{"compound": "Ba2PtHgN", "space_group": "P4/mmm", "method": "LDA", "lowest Γ-point phonon frequency excluding acoustic modes (imaginary reported as negative) [cm⁻¹]": 28.58}
{"compound": "RhGeS", "space_group": "P2_1/c", "method": "PET-MAD-S 1.6 (machine-learned potential)", "lowest Γ-point phonon frequency excluding acoustic modes (imaginary reported as negative) [cm⁻¹]": 99.46}
{"compound": "LaAlRu2O6", "space_group": "R3", "method": "SevenNet-0 (machine-learned potential)", "lowest Γ-point phonon frequency excluding acoustic modes (imaginary reported as negative) [cm⁻¹]": 94.76}
{"compound": "C7H3F2N", "space_group": "P2_1/m", "system": "at a pressure of 4 GPa", "method": "rVV10", "lowest Γ-point phonon frequency excluding acoustic modes (imaginary reported as negative) [cm⁻¹]": 45.92}
{"compound": "Ni2PtAl5", "space_group": "Imm2", "method": "SevenNet-l3i5 (machine-learned potential)", "lowest Γ-point phonon frequency excluding acoustic modes (imaginary reported as negative) [cm⁻¹]": -30.68}
{"compound": "Au3NbSeTe3", "space_group": "R3m", "method": "r2SCAN", "lowest Γ-point phonon frequency excluding acoustic modes (imaginary reported as negative) [cm⁻¹]": 34.74}
{"compound": "Nd2ScNO3", "space_group": "I4mm", "method": "MACE-MPA-0 (machine-learned potential)", "lowest Γ-point phonon frequency excluding acoustic modes (imaginary reported as negative) [cm⁻¹]": -96.83}
{"compound": "C4Cl3CoO4Ge", "space_group": "R3", "method": "PET-OMat-S+D3(BJ) (machine-learned potential)", "lowest Γ-point phonon frequency excluding acoustic modes (imaginary reported as negative) [cm⁻¹]": 51.73}
{"compound": "BaSbAs2", "space_group": "C2/m", "method": "PET-MAD-S 1.6 (machine-learned potential)", "lowest Γ-point phonon frequency excluding acoustic modes (imaginary reported as negative) [cm⁻¹]": 31.82}
{"compound": "Ba3ZnO4", "space_group": "Amm2", "method": "MACE-MPA-0 (machine-learned potential)", "lowest Γ-point phonon frequency excluding acoustic modes (imaginary reported as negative) [cm⁻¹]": -198.8}
{"compound": "carbon diselenide", "space_group": "P4_2/mnm", "system": "at a pressure of 2 GPa", "method": "LDA", "lowest Γ-point phonon frequency excluding acoustic modes (imaginary reported as negative) [cm⁻¹]": 46.57}
{"compound": "C7H3F2Sb", "space_group": "P21/m", "method": "rVV10", "lowest Γ-point phonon frequency excluding acoustic modes (imaginary reported as negative) [cm⁻¹]": -39.30}
{"compound": "C10H4Br2N4S4", "space_group": "P2_1/c", "system": "at a pressure of 2 GPa", "method": "rVV10", "lowest Γ-point phonon frequency excluding acoustic modes (imaginary reported as negative) [cm⁻¹]": 37.20}
{"compound": "C30H32N2O2", "space_group": "P-1", "system": "at 2 GPa", "method": "PET-MAD-S 1.6+D3(BJ) (machine-learned potential)", "lowest Γ-point phonon frequency excluding acoustic modes (imaginary reported as negative) [cm⁻¹]": 46.91}
{"compound": "Co2PtAl3", "space_group": "P3m1", "method": "EAM (force field)", "remark": "doubtful: it relaxed to a cell whose proportions differ from the given one's by over 8%", "lowest Γ-point phonon frequency excluding acoustic modes (imaginary reported as negative) [cm⁻¹]": 56.00}
{"compound": "Sc2Ru3Co", "space_group": "R-3m", "method": "PET-OMat-S (machine-learned potential)", "lowest Γ-point phonon frequency excluding acoustic modes (imaginary reported as negative) [cm⁻¹]": 107.5}